Calculated properties

## C, sheet
revPBE+D3(BJ) results
lowest optical phonon at the zone centre (negative if imaginary): 861.8 cm⁻¹

## TiSiC2 (P3m1), +1.6% biaxial strain in the (11-20) plane, other dimensions held
MACE-MPA-0 (machine-learned potential) results
lowest optical phonon at the zone centre (negative if imaginary): 187.8 cm⁻¹

## Mg2SSe (P3m1), +2% uniaxial strain along [0001], other dimensions held
PBEsol results
lowest optical phonon at the zone centre (negative if imaginary): 70.05 cm⁻¹
mean electronic relative permittivity: 4.431

## MgW (Cmmm), -3% biaxial strain in the (010) plane
PET-OMat-S (machine-learned potential) results
lowest optical phonon at the zone centre (negative if imaginary): 95.97 cm⁻¹

## B2Ba3P4 (P212121)
PBEsol results
lowest optical phonon at the zone centre (negative if imaginary): 10.65 cm⁻¹

## MoN2Ti (P4/mmm)
RPBE results
lowest optical phonon at the zone centre (negative if imaginary): -220.8 cm⁻¹

## Te2Zr, isolated sheet
PET-OMAD-S (machine-learned potential) results
lowest optical phonon at the zone centre (negative if imaginary): 99.29 cm⁻¹

## AlInO6Sc2 (R3)
r2SCAN results
lowest optical phonon at the zone centre (negative if imaginary): 171.0 cm⁻¹

## hexagonal InN, -1% uniaxial strain along [0001]
AM05 results
lowest optical phonon at the zone centre (negative if imaginary): 85.49 cm⁻¹

## O6Pb2ScTa (Amm2), +1.2% biaxial strain in the (010) plane
PBEsol results
lowest optical phonon at the zone centre (negative if imaginary): 45.49 cm⁻¹

## AsAuLi2O4 (P-42m)
PBEsol results
lowest optical phonon at the zone centre (negative if imaginary): -109.7 cm⁻¹

## GeSi3 (C2/m), at 1 GPa
PET-OMat-S (machine-learned potential) results
lowest optical phonon at the zone centre (negative if imaginary): 90.59 cm⁻¹

## Co3Cu3Sn2 (R3m)
PET-OMat-S (machine-learned potential) results
lowest optical phonon at the zone centre (negative if imaginary): 30.61 cm⁻¹

## FeMnNi6 (Fm-3m)
PET-OMat-S (machine-learned potential) results
lowest optical phonon at the zone centre (negative if imaginary): 131.7 cm⁻¹

## Ge5P8Si (Pm)
PET-OMat-S (machine-learned potential) results
lowest optical phonon at the zone centre (negative if imaginary): -135.3 cm⁻¹

## SeSn2Te2Zn (P-3m1)
PET-OMAD-S (machine-learned potential) results
lowest optical phonon at the zone centre (negative if imaginary): 34.93 cm⁻¹

## GeLu3N3O2 (Fmm2)
MACE-MPA-0 (machine-learned potential) results
lowest optical phonon at the zone centre (negative if imaginary): -71.41 cm⁻¹

## N3Nb2Ta (R32)
PET-MAD-S 1.6 (machine-learned potential) results
lowest optical phonon at the zone centre (negative if imaginary): 218.5 cm⁻¹

## cubic CdF3Rb
PBEsol results
lowest optical phonon at the zone centre (negative if imaginary): 54.28 cm⁻¹
mean electronic relative permittivity: 2.473
long-wavelength refractive index (mean over directions): 1.573
birefringence (extraordinary less ordinary index): 0.000

## AgO4I (I-42m), +1% biaxial strain in the (001) plane, other dimensions held
vdW-DF-C09 results
lowest optical phonon at the zone centre (negative if imaginary): 75.82 cm⁻¹

## AlGa4InN6 (Cm)
PET-OMat-S (machine-learned potential) results
lowest optical phonon at the zone centre (negative if imaginary): 104.1 cm⁻¹

## PbSnO3 (P4mm), on the lattice of PbTiO3
PBEsol results
lowest optical phonon at the zone centre (negative if imaginary): 47.24 cm⁻¹

## RuNiSi2 (P21), +1.6% biaxial strain in the (100) plane
r2SCAN results
lowest optical phonon at the zone centre (negative if imaginary): 133.6 cm⁻¹

## w-BN, +3% uniaxial strain along [0001], other dimensions held
LDA results
lowest optical phonon at the zone centre (negative if imaginary): 471.5 cm⁻¹
mean electronic relative permittivity: 4.631
experiment: unstrained BN (cubic): electronic permittivity = 4.5 (polycrystal, 298 K, hot-pressed compact of crystallites, infrared reflectivity oscillator analysis)

## wurtzite AlAs (P63mc), +1% biaxial strain in the (0001) plane
PBE+D3(BJ) results
lowest optical phonon at the zone centre (negative if imaginary): 67.57 cm⁻¹

## As4Fe3Mg3 (P-43m)
PBEsol results
remark: not the ground state
lowest optical phonon at the zone centre (negative if imaginary): 81.77 cm⁻¹

## LiS2Sc (R-3m), -3% biaxial strain in the (0001) plane
r2SCAN results
lowest optical phonon at the zone centre (negative if imaginary): 198.3 cm⁻¹

## 2H delafossite CuGaO2, -1.5% biaxial strain in the (0001) plane, other dimensions held
PET-OMAD-S (machine-learned potential) results
lowest optical phonon at the zone centre (negative if imaginary): 44.71 cm⁻¹

## Zn2HgSeTe2 (I-4m2)
PBEsol results
lowest optical phonon at the zone centre (negative if imaginary): 27.06 cm⁻¹

## SbScTe3 (P3m1)
PET-OMAD-S+D3(BJ) (machine-learned potential) results
lowest optical phonon at the zone centre (negative if imaginary): 17.76 cm⁻¹

## Cd6S2Se3Te (P3m1)
MACE-MPA-0 (machine-learned potential) results
lowest optical phonon at the zone centre (negative if imaginary): 20.22 cm⁻¹

## GaIn5P5Sb (P3m1)
r2SCAN results
lowest optical phonon at the zone centre (negative if imaginary): 27.32 cm⁻¹